Hg2TeI2 (space group Cc) was studied in hybrid DFT (HSE06), where its V/N equals 41.7 Å³/atom.